Simulation summary

We ran PBEsol+U+SOC on the (010) facet of NdH₂O₂Cl in P2₁/m (d_slab = 5.7 Å) and found that its ionization potential (IP) is 6.10 eV.